Formula & Case & Functional & Remark & Log10 of the uptake rate on Ru(0001) over that on SiOCH (250 °C) & Log10 of the uptake rate on Ru(0001) over that on SiOCH (350 °C) \\
\hline
bare Ru(0001) versus methylated amorphous SiO2 (a model of SiOCH), with 2.8 Si-CH3 and 1.4 OH per nm² & initial uptake of (2,4-dimethylpentadienyl)(ethylcyclopentadienyl)ruthenium after the inhibitor aniline (100 Pa; a layer with a one-molecule gap in each cell wherever it stays), precursor at 10 Pa & transition-state theory on r²SCAN+rVV10 (no better than guessing on published processes) & this method missed its lab check on sticking probabilities; first steps on ideal surfaces, not a film's selectivity; one patch of a glass that a learned potential made; the slab may have a lower form; this approach missed its lab check on selectivity; uptake on Ru(0001) may be too high; uptake on SiOCH is rough & 11.0 & 9.5 \\